Calculated properties

Q: What does r2SCAN+rVV10 give for Hf3PtS3Se5 in P3m1 (+1% biaxial strain in the (0001) plane)?
A: The lowest optical phonon at the zone centre (negative if imaginary) is 16.38 cm⁻¹.

Q: What does HISS give for zinc orthogermanate (Zn2GeO4) in Imma?
A: The lowest optical phonon at the zone centre (negative if imaginary) is 96.56 cm⁻¹.